r2SCAN with HSE06 band edges run on AgBi3O2(PO4)2 (space group P1, #1), point defect F_O, on the 1a site, fractional coordinates 0.82, 0.35, 0.01 finished: transition level ε(+/0) measured from the VBM = 2.72 eV, transition level ε(+/0) measured down from the CBM = 1.00 eV
HSE run on MgGeO3 (space group Pbca), Al on Ge's site, site 8c at 0.19 0.03 0.84 finished: transition level ε(0/−) measured from the VBM = 1.36 eV, transition level ε(0/−) measured down from the CBM = 3.63 eV